Task: estimate the r²SCAN+rVV10 result for (dimethylamino)dimethyl(3,3,3-trifluoropropyl)silane adsorbed on methylated a-SiO₂ representing SiOCH, with surface densities of 2.8 nm⁻² for Si-CH₃ and 1.4 nm⁻² for OH (1.45 nm² surface unit cell) (remark: not checked against measurements; one patch of a glass that a learned potential made; the slab may have a lower form).
Answer: adsorption energy of the intact molecule, negative when bound -0.93 eV